Computed values

ordered GaSb0.375As0.625 (I-4m2, #119)
functional: PET-MAD-S 1.6+D3(BJ) (machine-learned potential)
energy of mixing from GaAs and GaSb in the F-43m structure: 26.70 meV/atom